1. Al3Sc (L12, Cu3Au structure type), Σ5 (310)[001] symmetric tilt GB, Ru on Al site, Al-site substitution, d = 1.9 Å from the GB plane, GB area per solute 1.06 nm²: DFT-r2SCAN (remark: not checked against measurements) solute segregation energy, referenced to a substitutional site in bulk Al3Sc (negative values favour segregation) -0.43 eV